Y4Ga3Al [Pmm2], neutral Xe interstitial, 32-atom cell, from the pure elements / PET-OMat-S (machine-learned potential) / defect formation energy 4.57 eV
Pt5SiBi [P4/mmm, no. 123], neutral bismuth antisite on the platinum site (BiPt) (11-fold site), 28-atom cell, μi = μi(pure element) / rMS-RPBEl (remark: doubtful: it includes the strain energy of another functional's geometry) / defect formation energy 1.98 eV
Tl3OAt [P63/mmc, no. 194], neutral astatine self-interstitial (At_i), 30-atom cell, μi = μi(pure element) / GGA-PBEsol / defect formation energy 1.96 eV
Sn2GeSi5 [P3m1], neutral Si-on-Ge antisite (site 2 of 2), 64-atom cell, from the pure elements / GGA-PBEsol / defect formation energy 0.04 eV
InAl3As2Sb2 [P-4m2], neutral As vacancy, 32-atom cell, from the pure elements / PET-MAD-S 1.6 (machine-learned potential) / defect formation energy 3.32 eV
SrYGa [P4/nmm], neutral H interstitial, 24-atom cell, from the pure elements / HSE06 hybrid DFT (remark: doubtful: it includes the strain energy of another functional's geometry) / defect formation energy -0.34 eV
CrV2WN4 [P-6m2, no. 187], neutral tungsten antisite on the chromium site (W_Cr), 32-atom cell, μi = μi(pure element) / HSE06 hybrid DFT (remark: doubtful: it includes the strain energy of another functional's geometry) / defect formation energy -1.10 eV
HfPt8 [I4/mmm], neutral Pt vacancy (next to 2 Hf and 10 Pt), 27-atom cell, Pt-rich / MACE-MPA-0 (machine-learned potential) / defect formation energy 1.22 eV
TlCuSe [P4/nmm], neutral Se-on-Tl antisite, 24-atom cell, from the pure elements / MACE-MPA-0 (machine-learned potential) (remark: doubtful: it includes the strain energy of another functional's geometry) / defect formation energy 0.51 eV
HfPd4In3 [I4/mmm, no. 139], neutral palladium antisite on the hafnium site (PdHf), 32-atom cell, μi = μi(pure element) / OFR2 (remark: doubtful: it includes the strain energy of another functional's geometry) / defect formation energy 1.15 eV
BaAg12 [C2/m], neutral Ag interstitial, 26-atom cell, Ba-rich / BEEF-vdW (remark: doubtful: it includes the strain energy of another functional's geometry) / defect formation energy 1.74 eV
PtNi3 [Cmmm, no. 65], neutral hydrogen at an interstitial site (H_i), supercell size: 32 atoms, chemical potential limit: Ni-rich / PET-OMat-S (machine-learned potential) / defect formation energy 0.35 eV
Pb3CdSn3Te7 [P1], neutral Pb-on-Te antisite (site 4 of 7), 28-atom cell, from the pure elements / DFT-LDA (remark: doubtful: it includes the strain energy of another functional's geometry) / defect formation energy 1.64 eV
Y7Au2Te2 [Imm2, no. 44], neutral tellurium monovacancy (VTe) (8-fold site), 33-atom cell, μi = μi(pure element) / GGA-PBEsol / defect formation energy 4.20 eV
Sr2RuGa3 [P63/mmc, no. 194], neutral ruthenium monovacancy (VRu), 36-atom cell, μi = μi(pure element) / r2SCAN meta-GGA / defect formation energy 1.75 eV
Ca2MgAu4Ga3 [P-4m2, no. 115], neutral gold antisite on the gallium site (AuGa) (4-fold site), 30-atom cell, μi = μi(pure element) / r2SCAN meta-GGA / defect formation energy 0.11 eV
Mg3Cd3S5Te [Cm], neutral S vacancy (site 5 of 5), 36-atom cell, from the pure elements / r2SCAN+rVV10 / defect formation energy 3.83 eV
Ga6Al2NP7 [Pm], neutral Ga vacancy (site 6 of 6), 32-atom cell, from the pure elements / r2SCAN meta-GGA / defect formation energy 4.88 eV
ordered VW0.5Mo0.5Te4 [P3m1, no. 156], neutral vanadium monovacancy (v_V) (site 1 of 2), 48-atom cell, μi = μi(pure element) / SCAN+rVV10 (remark: doubtful: it includes the strain energy of another functional's geometry) / defect formation energy 2.70 eV
Ag5In2Sn [Pmmm, no. 47], neutral silver monovacancy (VAg) (site 2 of 4), 32-atom cell, μi = μi(pure element) / DFT-LDA (remark: doubtful: it includes the strain energy of another functional's geometry) / defect formation energy 0.27 eV
Fe4PdNi5 [Pmmm], neutral Fe vacancy (next to 3 Fe, 8 Ni and 1 Pd), 40-atom cell, from the pure elements / PET-OMat-S (machine-learned potential) / defect formation energy 1.70 eV
Mg5Zn [R32], neutral Zn vacancy, 48-atom cell, Zn-rich / r2SCAN meta-GGA (remark: doubtful) / defect formation energy 0.94 eV
Mg4PdAg2 [R-3m, no. 166], neutral magnesium monovacancy (VMg) (7-fold site), 28-atom cell, μi = μi(pure element) / OFR2 (remark: doubtful: it includes the strain energy of another functional's geometry) / defect formation energy 1.78 eV
Zr4GaPN2 [P-6m2, no. 187], neutral phosphorus monovacancy (VP), 32-atom cell, μi = μi(pure element) / PET-OMAD-S (machine-learned potential) / defect formation energy 2.96 eV
RuPt2NiAl4 [I4/mmm], neutral Ru-on-Ni antisite, 32-atom cell, from the pure elements / GGA-PBEsol / defect formation energy -0.47 eV
ordered Ba0.5Ca0.5Au [Fm-3m, no. 225], neutral calcium antisite on the barium site (CaBa), 32-atom cell, μi = μi(pure element) / PET-MAD-S 1.6 (machine-learned potential) / defect formation energy -0.06 eV
Si5C3 [I-42m, no. 121], neutral silicon monovacancy (VSi) (3-fold site), supercell size: 40 atoms, chemical potential limit: C-rich / DFT-LDA (remark: doubtful: it includes the strain energy of another functional's geometry) / defect formation energy 2.76 eV
WTiIr2O8 [Cmm2, no. 35], neutral iridium monovacancy (VIr) (site 2 of 2), 24-atom cell, μi = μi(pure element) / GGA-PBEsol / defect formation energy 0.54 eV
Ti2FeIr [P4/mmm, no. 123], neutral iron monovacancy (VFe), 32-atom cell, μi = μi(pure element) / GGA-PBEsol / defect formation energy 1.28 eV
Fe4TiSi3 [P4/mmm], neutral Si vacancy (site 3 of 3), 32-atom cell, from the pure elements / r2SCAN+rVV10 / defect formation energy 3.20 eV
SrAuAs [P-6m2, no. 187], neutral arsenic antisite on the gold site (AsAu), 24-atom cell, μi = μi(pure element) / SCAN (remark: doubtful: it includes the strain energy of another functional's geometry) / defect formation energy 1.22 eV
SrYAgSe3 [P21/m, no. 11], neutral yttrium monovacancy (VY), 24-atom cell, μi = μi(pure element) / r2SCAN+rVV10 / defect formation energy 8.47 eV